First-principles data

At the r2SCAN+rVV10 level, a lone Mo ad-atom directly on MgO(100), with no layer in between shows a d(ad–O), shortest, most stable site of 2.47 angstrom, a z_ad − z_top(clean) at the lowest-energy site of 2.51 angstrom, a Bader charge in the ground-state adsorption site of -0.03 e and a size of the adatom's Hirshfeld spin moment at its lowest-energy binding site of 5.46 μB.